Simulation summary

Ga$_{2}$Ni$_{3}$Sn$_{2}$ (C2/m, no. 12), (0 0 1) surface plane, 4.9 Å thick film | DFT (LDA) (remark: doubtful: it includes the strain energy of another functional's geometry) | surface energy σ 1.02 J/m²
Hf4ZnSi (I422), (100) surface, 9.9 Å film | DFT (PBE) | surface energy σ 2.17 J/m²
CuLaOS (P$\bar{6}$m2, no. 187), (11$\bar{2}$0) surface plane, 6.0 Å thick film | PBE+U+D3 | surface energy σ 0.64 J/m²
tetragonal O$_{2}$Zr, (1 0 1) surface plane, 5.9 Å thick film | DFT (r2SCAN) | surface energy σ 1.21 J/m²; vs experiment: O2Zr (tetragonal, P42/nmc): mean surface energy 0.9 J/m² (powder, nanostructure, surface enthalpy, nanocrystalline, area from XRD crystallite size, oxide melt solution calorimetry)